Simulation summary

When manganese-site zirconium (Zr_Mn) in manganese monoboride (space group Cmcm, no. 63) (on 1 of 12 sublattice sites) is calculated with r²SCAN, the unit-cell parameter a is 3.027 Å, the lattice constant b is 7.834 Å, the c-axis lattice parameter is 2.968 Å, the avg. dopant–NN distance (7 neighbors) is 2.353 Å and the relative variation of the volume per atom is 5.491 %.
When W2CrSe4Te2 (space group P3m1, no. 156) is calculated with r²SCAN+rVV10 (remark: not the ground state; doubtful), the unit-cell parameter a is 3.346 Å and the c-axis lattice parameter is 20.76 Å.